First-principles data

At the r2SCAN meta-GGA level, the 28 Zn atoms in amorphous In-Ga-Zn oxide (In:Ga:Zn = 2:1:2) (defect-free, quenched sample 1) (remark: such values missed their lab check; a learned potential made the glass) shows an absolute zinc-67 quadrupolar coupling C_Q averaged over all zinc atoms of 24.0 MHz, a mean absolute ⁶⁷Zn C_Q of the 21 ZnO4 sites of 22.6 MHz and a mean absolute ⁶⁷Zn C_Q of the 6 ZnO5 sites of 23.4 MHz.

According to rev-vdW-DF2//r²SCAN+rVV10, the reaction La(HCOO)3* + 3 H* (on O) → La vacancy holding 3 H + La(HCOO)3(g) at a top La atom (originally bonded to 6 O) on unfunctionalized hexagonal La2O3(0001) (surface unit cell of 1.20 nm²) (remark: not checked against measurements) has an E_des of the etch product of 4.24 eV.

According to r2SCAN meta-GGA, an O atom (bonded to 2 Ga and 1 Zn; 3.40 Å from the defect) at an O vacancy (charge 0; the missing O was bonded to 3 Ga; nearest metals Ga at 1.4 Å, Ga at 1.7 Å, Ga at 2.1 Å, Ga at 3.5 Å and Ga at 3.5 Å) in non-crystalline In–Ga–Zn oxide with [In]:[Ga]:[Zn] = 1:3:2 (remark: such values missed their lab check; a learned potential made the glass) has a ¹⁷O NMR quadrupolar coupling parameter C_Q of 5.48 MHz and an EFG tensor asymmetry of 0.26.

According to ωB97M-V/SMD//B3LYP-D4 with no outer waters, [In(C2H3N3)(H2O)5]3+ (solvent: water) (octahedral, singlet, ligand bound by 1 ring N, protonated at ring N; ligand, in any protonation state: 1,2,4-triazole) has a q_IAO(In) of 1.71 e, an intrinsic atomic orbital charge on the 1,2,4-triazole ligand of 0.35 e, a mean q_IAO per H₂O ligand of 0.19 e and an IAO charge on the most positive H of 0.449 e.

At the r2SCAN meta-GGA level, C_O in m-HfO2 (charge +3, at a 3-fold site of O, C1 symmetry, atom: the defect's C, with 2 O and 3 Hf as neighbours) shows an Einstein frequency along the stiffest axis (all other atoms fixed) of 843 1/cm, an Einstein wavenumber along the intermediate principal axis (all other atoms fixed) of 776 1/cm and a ν̃_E (softest axis, all other atoms fixed) of 485 1/cm.

At the HSE06 on r²SCAN geometries level, an O atom (bonded to 2 In and 1 Ga at 1.81 to 2.31 Å) in amorphous InGaZnO4 with a low mass density of 5.24 g cm⁻³ (defect-free, melt-quenched sample 3) (remark: such values missed their lab check; a learned potential made the glass) shows a ¹⁷O NMR quadrupolar coupling parameter C_Q of 5.74 MHz.

At the HSE06 hybrid DFT level, monoclinic (P21/c) Hf0.5Zr0.5O2 with V on 12.5% of the cation sites and N on 6.25% of the anion sites (stress-free, one quasi-random Hf14Zr14V4O60N4 cell) shows an average low-frequency dielectric constant at constant strain of 19.8, a smallest principal component of the clamped static dielectric tensor of 16.5, an intermediate principal static dielectric constant at constant strain of 20.8 and a highest principal component of the static clamped-strain permittivity of 22.1.

According to PBE0-D3(BJ)/SMD//B3LYP-D4, the aqueous cleavage of the Si-O bond of Si(CH2SiH3)(OH)2-OSiH3 (a cluster model of a low-k film or a silane's monolayer) by OH⁻ (3 additional explicit water molecules, 1 M etchant, associative mechanism) (remark: this method missed its lab check) has a Gibbs free energy of the reactant complex relative to the separated reactants at 25 °C of -18.7 kJ mol⁻¹, a ΔG of TS1 for Si-O bond formation at 25 °C with respect to the separate reactants of 51.6 kJ mol⁻¹, a Gibbs energy of the addition intermediate at 25 °C measured from the isolated reactants of 29.7 kJ mol⁻¹, a ΔG of TS2 vs. separated reactants (Si–O cleavage, 25 °C) of 42.3 kJ mol⁻¹ and a free energy of the product complex with respect to the isolated reactants at 25 °C of -13.5 kJ mol⁻¹.

According to rev-vdW-DF2//r²SCAN+rVV10, the reaction [C6H5N]H* + MoO2Cl2 → [C6H5N]MoOCl2(OH)* at a full inhibitor layer of aniline (bound by aniline → C6H6N* + ½ H2; 2.0 per nm²), less one molecule per cell, on clean (0001) surface of cobalt (1.47 nm² surface unit cell) (remark: not checked against measurements; other bonds change too) has an E(adsorbed products) − E(separated reactants) of -2.93 eV.

According to r²SCAN+rVV10, O adsorbed on clean Ru(0001), coverage 23.8 nm⁻² (surface unit cell of 0.76 nm²) (remark: a rebuilt layer, which a real surface needn't reach; from a provisional projection; r2SCAN+rVV10's magnetism here may be an artefact) has a back-bond strength as mean ICOHP before modification, Ru–Ru bonds that stay intact at surface Ru bonding to 3 added O of -1.57 eV and a ⟨ICOHP⟩ of intact Ru–Ru backbonds, after modification, surface Ru with 3 added O of -1.26 eV.

According to r²SCAN ΔSCF on r²SCAN+rVV10 geometries, a Cl atom (in Cl3HMoO; bonded to Mo; one of 3 alike) of the adsorbed product of the step O-MoCl4* + H2O → O-MoCl3(OH)* + HCl (earlier: MoCl5 binds at O-H and loses Cl as HCl) on α-cristobalite SiO2(101) with 4.9 Q³ silanols/nm² (at a coverage of 0.61/nm²) (remark: its lab check passed, but had no case like this; the product may have lower forms) has a Cl 2p3/2 binding energy (referenced to the vacuum level of the adsorbate-free surface, calibrated to one measured line) of 204.63 eV.

At the PBE0-D3(BJ)//ωB97X-D3(BJ) level, the gas-phase dissociative ionization e⁻ + SbH2(vinyl) → SbH2⁺ + C2H3 + 2 e⁻ (remark: not checked against measurements) shows a thermodynamic threshold energy at 0 K of 11.42 eV.

According to rev-vdW-DF2, adsorbed Mo(OH)Cl4 on the Mo–Si-terminated t-MoSi2(110) surface (t = tetragonal) has a net QTAIM charge on the adsorbate of -1.35 e, a Δφ on adsorption at 1.25 nm² per adsorbate of 1.13 eV and a highest-frequency harmonic mode of the adsorbate of 3610 1/cm.

According to r²SCAN-D4//ωB97X-D3(BJ), the gas-phase dissociative electron attachment e⁻ + GeMe(vinyl) → Ge(vinyl)⁻ + CH3 (remark: not checked against measurements) has a thermodynamic threshold energy at 0 K of 1.30 eV.

At the r2SCAN meta-GGA level, the 12 O atoms (those within 4 Å of the defect) at an O vacancy (charge 0; the missing O was bonded to 2 Ga and 1 Zn; nearest metals Ga at 1.5 Å, Ga at 1.6 Å, Zn at 2.1 Å, Zn at 3.4 Å and Ga at 3.5 Å) in non-crystalline In–Ga–Zn oxide with [In]:[Ga]:[Zn] = 1:2:1 (remark: not checked against measurements; a learned potential made the glass) shows an initial-state contribution to the mean oxygen 1s binding-energy shift from the same atoms in the absence of the defect of 0.02 eV.

According to r2SCAN meta-GGA, LaNi4Si (Cmmm) (structure optimized with r2SCAN, axes chosen so that b > a > c) has an average carrier speed at the Fermi level of 3.82 ×10⁵ m/s.

At the r²SCAN on r²SCAN+rVV10 geometries level, one H2 molecule in Nb2O5 (amorphous) (most stable location in one simulation box, center-to-nearest-atom distance in undisturbed glass: 2.79 Å, shortest contact: H···O 2.54 Å) (remark: not checked against measurements; a learned potential made the glass) shows an insertion energy (from the gas phase, negative when bound) of -0.02 eV.

At the CCSD(T)//ωB97X-D3(BJ) level, the gas-phase electron-impact dissociative ionization GeF(OH)2 + e⁻ → OH⁺ + GeF(OH) + 2e⁻ (remark: not checked against measurements) shows a thermodynamic threshold energy at 0 K of 14.91 eV.

At the rev-vdW-DF2 on r²SCAN+rVV10 geometries level, one F atom on free-standing graphene with a six-atom hole (one ring) whose 6 rim atoms each carry one H (remark: r2SCAN+rVV10 missed the one such barrier measured; the top is no saddle, but the path's highest minimum; partly strain, at r2SCAN+rVV10's lattice constant) shows a TS energy for crossing the sheet (free-atom reference) of -2.99 eV and an energy relative to ½ F2 (at the transition state for passing through) of -1.82 eV.

According to PBE0-D3(BJ), the gas-phase reaction SiCl3CH3 → CH3 + SiCl3 (remark: not checked against measurements) has a molar reaction enthalpy at 298 K of 379.8 kJ mol⁻¹ and a ΔS_reaction (T = 298 K, P = 1 bar) of 165 J/(mol K).

At the r2SCAN meta-GGA level, Si_i in zinc-blende GeSi (an ordered alloy, charge 0, C1 symmetry, local vibrational mode: the 2nd highest of 4) shows a ²⁸Si→³⁰Si isotope shift of the harmonic frequency for the defect's Si atom of -7.2 1/cm.

According to r²SCAN-D4//PBE0-D3(BJ), the gas-phase reaction MoCp(CO)2(NO) → Mo(CO)2(NO) + Cp (remark: not checked against measurements) has a molar reaction enthalpy at 298 K of 472.5 kJ mol⁻¹.

According to scalar-relativistic r²SCAN, the Au + Pb system (two neutral atoms in free space) (lowest-energy electronic solution found, vs. two non-interacting atoms) (remark: not checked against measurements; lacks spin-orbit coupling, which matters here) has a two-body interaction energy at 1.2 Å separation of 168.0 eV, a two-body interaction energy at 1.3 Å separation of 109.6 eV, a two-body interaction energy at 1.4 Å separation of 70.83 eV, a two-body interaction energy at 1.5 Å separation of 45.57 eV, a two-body interaction energy at 1.6 Å separation of 28.45 eV and a two-body interaction energy at 1.8 Å separation of 9.760 eV.

According to HISS, missing oxygen atom in amorphous In-Ga oxide with an In-to-Ga atomic ratio of 1:2 (sample #4 (180 atoms), Fermi level at the CBM, relative to ½O2) (remark: a learned potential made the glass; not checked against measurements; corrected for the glass's own relaxation) has a ΔEf of the most stable configuration among the sites, q = +2 of 3.49 eV.

According to r²SCAN+rVV10 on rescaled rev-vdW-DF2 geometries, a substitutional Ag impurity at a lattice site 1.2 Å beneath the (110) surface of Rh (remark: the same calculation in rev-vdW-DF2 missed its lab check on pure metals) has an E_sub (Ag replacing Rh, solid Ag and Rh as references) of 0.83 eV and a segregation energy ΔE_seg referenced to a like site 5.2 Å beneath the surface (negative values favour this site) of -0.28 eV.

According to r²SCAN+rVV10 on rescaled rev-vdW-DF2 geometries, H diffusion into the Cu(111) surface (2.0 hydrogen atoms nm⁻², surface to subsurface (depth ≤ 2.15 Å), most stable site in each region) has an overall electronic energy barrier (w/o ZPVE) of 0.83 eV.

According to DD-PBE0, substitutional hydrogen on an oxygen site, H_O, in amorphous indium gallium zinc oxide (In:Ga:Zn = 1:1:4) (remark: a learned potential made the glass; not checked against measurements; in r2SCAN it would probably ionise first at some sites) has a SD over sites of the lowest one-hop barrier from H on a metal to a hydroxyl, charge state +1 of 0.19 eV and a σ(Ea,min) over sites for a single metal-to-metal H hop, q = +1 of 0.66 eV.

According to ωB97M(2)//PBE0-D3(BJ), the gas-phase reaction BMe2F → BMeF + Me (remark: not checked against measurements) has a DH_298 (bond dissociation enthalpy) of 447.2 kJ mol⁻¹.

At the optB88-vdW//rev-vdW-DF2 level, the reaction Ti(CH3)2Cp2* → Ti(CH2)(CH3)Cp2* + H* on Si-terminated TiSi(210) (axes b < c < a) (remark: this method puts whole depositions too far uphill) shows a ΔE of reaction with adsorbates at infinite separation of -0.32 eV.

According to HSE06 ΔSCF on HSE06+D3(BJ) geometries, an O atom (bonded to 2 Al at 1.68 to 1.72 Å with an angle of 119°; 3.1 Å from the defect's centre; 2.1 Å into the amorphous Al2O3 from the interface) at an O dangling bond (backed by two Al) with added H (charge 0; 1.7 Å into the amorphous Al2O3 from the interface) in a stack of monolayer MoS2 capped with amorphous Al2O3 (remark: atoms' shifts narrowly missed their lab check; one small model of the interface; includes a wider rearrangement of the stack) has an O 1s CLS vs. mean BE inside defect-free a-Al2O3 of -0.77 eV.

At the r²SCAN+rVV10 level, tetragonal (P42/nmc) HfO2 with Si on 6.25% of the cation sites, the dopants occupying adjacent cation planes in turn, normal to the c axis of the polar phase (no applied stress or strain, modeled with a Hf30Si2O64 cell) (remark: this method missed its lab check; the tetragonal cell is distorted, and is tetragonal only on average; the cell is held, and may deform if free; linear only in small fields) shows an average low-frequency dielectric constant at constant strain of 39.2, a smallest principal component of the clamped static dielectric tensor of 19.2, an intermediate principal static dielectric constant at constant strain of 40.7 and a highest principal component of the static clamped-strain permittivity of 57.6.

According to HSE06 hybrid DFT, a regular O atom near the interface of Al2O3 on cation-terminated In0.5Ga0.5As(001) (0.6 Å into the amorphous Al2O3 from interface 2, the lower cation-terminated (001) face of In0.5Ga0.5As against Al2O3, total charge +1, reaction: H in a bond of the channel → H on the interface's O) (remark: one path at one site in one model; the bonds that change differ from those named; not checked against measurements) has a barrier for the forward reaction of 0.66 eV, a reverse barrier of 1.29 eV and an EFS − EIS of -0.64 eV.